Calculated properties

At the LDA (VWN) level, anti-ThCr2Si2-type Gd2BiO2 (+2% isotropic strain within the (001) plane) shows a density of states within about 0.2 eV of the Fermi energy of 0.152 states/eV per atom, a spin polarisation near the Fermi level of -11.97 % and a highest spin moment of any atom of 6.865 Bohr magnetons.

At the DFT (LDA) level, hexagonal SiSe2 (silicon(IV) selenide) [No. 194] (remark: doubtful) shows a density of states within about 0.2 eV of the Fermi energy of 0.392 states/eV per atom.